First-principles data

Within r2SCAN, Y2Mg (P4/mmm) is found to have an average Bader volume of Y of 27.9 Å3 and an average Bader volume of Mg of 31.8 Å3.
Within r2SCAN, Zr12AuIn3 (P4/mmm) is found to have an average Bader volume of Zr of 19.6 Å3, an average Bader volume of Au of 29.9 Å3 and an average Bader volume of In of 28.4 Å3.
Rb3Ta3O6(BO3)2 (P-62m) was studied in r2SCAN, where its average Bader volume of Rb equals 21.7 Å3, its average Bader volume of Ta equals 9.0 Å3, its average Bader volume of B equals 1.8 Å3 and its average Bader volume of O equals 14.3 Å3.
CdThV2O8 (I-4m2) was studied in r2SCAN, where its average Bader volume of Cd equals 14.0 Å3, its average Bader volume of Th equals 16.9 Å3, its average Bader volume of V equals 7.5 Å3 and its average Bader volume of O equals 15.2 Å3.
Within r2SCAN, CuCrZrS4 (P2/m) is found to have an average Bader volume of Cu of 11.3 Å3, an average Bader volume of Cr of 9.7 Å3, an average Bader volume of Zr of 12.3 Å3 and an average Bader volume of S of 23.8 Å3.
Within r2SCAN, ZrPd6Au5 (Cmmm) is found to have an average Bader volume of Zr of 12.2 Å3, an average Bader volume of Pd of 15.8 Å3 and an average Bader volume of Au of 17.9 Å3.
Within r2SCAN, Zr2Si (P-62m) is found to have an average Bader volume of Zr of 17.2 Å3 and an average Bader volume of Si of 25.1 Å3.
Within r2SCAN+rVV10, C9H8MgN2O6 (Cc) is found to have an average Bader volume of N of 14.6 Å3, an average Bader volume of H of 3.6 Å3, an average Bader volume of Mg of 4.7 Å3, an average Bader volume of C of 8.5 Å3 and an average Bader volume of O of 16.9 Å3.
Within r2SCAN+rVV10, CsRb2Bi (Fm-3m) is found to have an average Bader volume of Cs of 42.3 Å3, an average Bader volume of Rb of 31.3 Å3 and an average Bader volume of Bi of 74.3 Å3.
Within r2SCAN+rVV10, Rb3PaU2Te6 (C2/m) is found to have an average Bader volume of Rb of 29.6 Å3, an average Bader volume of Pa of 24.5 Å3, an average Bader volume of U of 24.9 Å3 and an average Bader volume of Te of 48.7 Å3.
Within r2SCAN+rVV10, P2H4I3 (C2/c) is found to have an average Bader volume of P of 18.1 Å3, an average Bader volume of H of 9.5 Å3 and an average Bader volume of I of 44.3 Å3.
La6Au2ON (P21/c) was studied in r2SCAN+rVV10, where its average Bader volume of La equals 24.8 Å3, its average Bader volume of Au equals 37.2 Å3, its average Bader volume of O equals 13.9 Å3 and its average Bader volume of N equals 15.3 Å3.
Ba8PN3I4 (R-3m) was studied in r2SCAN+rVV10, where its average Bader volume of Ba equals 28.7 Å3, its average Bader volume of P equals 38.3 Å3, its average Bader volume of N equals 23.9 Å3 and its average Bader volume of I equals 48.9 Å3.
Within r2SCAN, Ba3ZnIr2O9 (P6_3/mmc) is found to have an average Bader volume of Ba of 21.7 Å3, an average Bader volume of Zn of 8.4 Å3, an average Bader volume of Ir of 10.9 Å3 and an average Bader volume of O of 12.1 Å3.
Ag14InBi (P4/mmm) was studied in r2SCAN, where its average Bader volume of Ag equals 18.0 Å3, its average Bader volume of In equals 19.1 Å3 and its average Bader volume of Bi equals 23.0 Å3.
Within r2SCAN+rVV10, Gd(OH)2Cl (Pnma) is found to have an average Bader volume of Gd of 14.4 Å3, an average Bader volume of O of 13.2 Å3, an average Bader volume of H of 2.1 Å3 and an average Bader volume of Cl of 26.6 Å3.
ZrFe2Zn20 (Fd-3m) was studied in r2SCAN, where its average Bader volume of Zr equals 15.6 Å3, its average Bader volume of Fe equals 12.3 Å3 and its average Bader volume of Zn equals 14.4 Å3.
Within r2SCAN+U, CsRbNpBr6 (P-31c) is found to have an average Bader volume of Cs of 40.8 Å3, an average Bader volume of Rb of 30.2 Å3, an average Bader volume of Np of 19.6 Å3 and an average Bader volume of Br of 43.6 Å3.
Within r2SCAN+rVV10, C4H4Ag2O4S (P2_1/c) is found to have an average Bader volume of Ag of 19.4 Å3, an average Bader volume of H of 5.2 Å3, an average Bader volume of C of 6.7 Å3, an average Bader volume of O of 14.2 Å3 and an average Bader volume of S of 18.0 Å3.
Within r2SCAN, Ta6Mo5Sn (Immm) is found to have an average Bader volume of Ta of 15.8 Å3, an average Bader volume of Mo of 18.0 Å3 and an average Bader volume of Sn of 20.4 Å3.
K2LaUTe4 (P2/m) was studied in r2SCAN+rVV10, where its average Bader volume of K equals 22.5 Å3, its average Bader volume of La equals 23.8 Å3, its average Bader volume of U equals 24.9 Å3 and its average Bader volume of Te equals 52.1 Å3.
Nb3MoCo2 (Fmm2) was studied in r2SCAN, where its average Bader volume of Nb equals 15.0 Å3, its average Bader volume of Mo equals 17.4 Å3 and its average Bader volume of Co equals 13.7 Å3.
Within r2SCAN, Ba3Pd2Sn4 (C2/m) is found to have an average Bader volume of Ba of 29.8 Å3, an average Bader volume of Pd of 30.5 Å3 and an average Bader volume of Sn of 35.4 Å3.
Within r2SCAN, SrCdAsF (P4/nmm) is found to have an average Bader volume of Sr of 18.2 Å3, an average Bader volume of Cd of 20.0 Å3, an average Bader volume of As of 31.9 Å3 and an average Bader volume of F of 14.6 Å3.